Computed values

Calculations on the recoil ejection of SiHF from the surface of H-passivated Si(100)-2×1 (one H on every dimer atom) after an uptake of 0.8 HF/nm² (kick along the outward normal to the group SiHF as a whole, which has 2 Si-Si bonds to the surface and whose Si lies 1.34 Å below the highest atom, 1.18 nm² cell at 0 K) with r2SCAN molecular dynamics (remark: this method missed its lab check on differences between elements' cohesive energies; the threshold for a recoil of one of its atoms alone could be quite different) yield a threshold recoil energy of 5.97 eV and a ratio of the threshold recoil energy to the frozen-atom removal energy of 1.34.